## B2 MnV, (110) facet, 9.9-Å-thick slab
PET-OMAD-S (machine-learned potential) results
surface energy per unit area: 3.13 J/m^2

## NiAs-type MgTe (P63/mmc), (10-10) surface, 14.7 Å film
DFT (LDA) results
surface energy per unit area: 0.57 J/m^2

## rhombohedral AlInO₃ (R3c), (11-20) facet, 5.2-Å-thick slab
MACE-MPA-0 (machine-learned potential) results
surface energy per unit area: 1.12 J/m^2

## RhPtO4 (Cmmm), (010) surface, 6.4 Å film
WC results
remark: doubtful: it includes the strain energy of another functional's geometry
surface energy per unit area: 1.10 J/m^2

## orthorhombic ordered Cd₀.₅Hg₀.₅Te (Pmn2₁), (100) facet, 4.6-Å-thick slab
TPSS results
remark: doubtful: it includes the strain energy of another functional's geometry
surface energy per unit area: 0.08 J/m^2

## monoclinic TaInS₂Se₂ (P2₁/c), (001) facet, 12.7-Å-thick slab
DFT-PBEsol results
surface energy per unit area: 0.21 J/m^2

## Al2NP (P-4m2), (100) surface, 8.9 Å film
PBEsol+D3 results
remark: doubtful: it includes the strain energy of another functional's geometry
surface energy per unit area: 1.35 J/m^2

## CuSe2 (Pnnm), (010) surface, 9.2 Å film
PET-OMat-S (machine-learned potential) results
surface energy per unit area: 0.11 J/m^2

## cubic SrH₂ (Fm-3m), (111) facet, 6.8-Å-thick slab
WC results
remark: doubtful: it includes the strain energy of another functional's geometry
surface energy per unit area: 0.34 J/m^2

## orthorhombic NiGe (Pnma), (010) facet, 6.9-Å-thick slab
vdW-DF-cx results
surface energy per unit area: 1.87 J/m^2

## hexagonal ordered Na₀.₇₅Li₀.₂₅S (P-6m2), (11-20) facet, 10.8-Å-thick slab
PET-OMAD-S (machine-learned potential) results
surface energy per unit area: 0.37 J/m^2

## TiVSi4 (Amm2), (010) surface, 3.5 Å film
PET-OMAD-S (machine-learned potential) results
surface energy per unit area: 2.17 J/m^2

## tetragonal ZnCl₂ (I-42d), (110) facet, 7.8-Å-thick slab
PBE+D3 results
remark: doubtful: it includes the strain energy of another functional's geometry
surface energy per unit area: 0.34 J/m^2

## B1 YN, (110) facet, 8.6-Å-thick slab
PET-MAD-S 1.6 (machine-learned potential) results
surface energy per unit area: 2.49 J/m^2

## hexagonal NbZrN₂ (P-6m2), (11-20) facet, 4.6-Å-thick slab
r2SCAN+rVV10 results
remark: doubtful: it includes the strain energy of another functional's geometry
surface energy per unit area: 2.77 J/m^2

## monoclinic ordered In₀.₅Sc₀.₂₅Al₀.₂₅N (Cm), (010) facet, 3.4-Å-thick slab
PET-OMat-S+D3(BJ) (machine-learned potential) results
surface energy per unit area: 1.52 J/m^2

## α-cristobalite SiO₂ (P4₁2₁2), (001) facet, 8.6-Å-thick slab
DFT-PBE results
remark: doubtful: it includes the strain energy of another functional's geometry
surface energy per unit area: 2.01 J/m^2
experiment: SiO2 (amorphous): mean surface energy = 0.27 J/m² (surface enthalpy)

## orthorhombic GaIn₂Sb₂As (Imm2), (100) facet, 8.8-Å-thick slab
DFT-PBE results
remark: doubtful: it includes the strain energy of another functional's geometry
surface energy per unit area: 0.34 J/m^2

## tetragonal ZnLaSbO (P4/nmm), (100) facet, 8.5-Å-thick slab
DFT-PBE results
surface energy per unit area: 0.60 J/m^2

## monoclinic TiSiO₄ (P2/c), (001) facet, 6.7-Å-thick slab
SevenNet-0+D3(BJ) (machine-learned potential) results
surface energy per unit area: 1.44 J/m^2

## rhombohedral ordered Ga₀.₄Al₀.₆As₀.₈Sb₀.₂ (R3m), (11-20) facet, 8.2-Å-thick slab
optB88-vdW results
remark: doubtful: it includes the strain energy of another functional's geometry
surface energy per unit area: 0.71 J/m^2

## triclinic Fe₂SbAsS₂ (P-1), (010) facet, 16.1-Å-thick slab
DFT-PBEsol results
remark: doubtful
surface energy per unit area: 1.25 J/m^2

## β-Y2Si2O7 (C2/m), (110) surface, 16.1 Å film
DFT (LDA) results
remark: doubtful: it includes the strain energy of another functional's geometry
surface energy per unit area: 1.37 J/m^2

## SnGe2O6 (C2/c), (001) surface, 5.3 Å film
rigid-ion Morse (force field) results
surface energy per unit area: 1.72 J/m^2

## orthorhombic HfSiO₄ (Cmmm), (010) facet, 13.0-Å-thick slab
revPBE results
remark: doubtful: it includes the strain energy of another functional's geometry
surface energy per unit area: 0.93 J/m^2

## thortveitite-type Mg₂As₂O₇ (C2/m), (110) facet, 5.1-Å-thick slab
DFT-PBEsol results
remark: doubtful: the cells may differ in a second way, such as a distortion that only some of them made, so their differences needn't come from the stated change
surface energy per unit area: 0.67 J/m^2

## tetragonal AuNa₂ (I4/mcm), (101) facet, 11.2-Å-thick slab
DFT (LDA) results
remark: doubtful: it includes the strain energy of another functional's geometry
surface energy per unit area: 0.49 J/m^2

## rhombohedral AlScO₃ (R3c), (11-20) facet, 7.6-Å-thick slab
SevenNet-0 (machine-learned potential) results
surface energy per unit area: 1.38 J/m^2

## monoclinic V₂MgO₆ (C2/m), (110) facet, 12.7-Å-thick slab
DFT-r2SCAN results
surface energy per unit area: 0.79 J/m^2

## TaGe2 (P6222), (0001) surface, 13.5 Å film
DFT-r2SCAN results
surface energy per unit area: 1.86 J/m^2

## hexagonal In₂AuAgO₄ (P-6m2), (11-20) facet, 4.9-Å-thick slab
PBE+D3 results
remark: doubtful: it includes the strain energy of another functional's geometry
surface energy per unit area: 1.30 J/m^2

## YIn2GaN4 (Cm), (010) surface, 8.9 Å film
SevenNet-l3i5 (machine-learned potential) results
surface energy per unit area: 0.99 J/m^2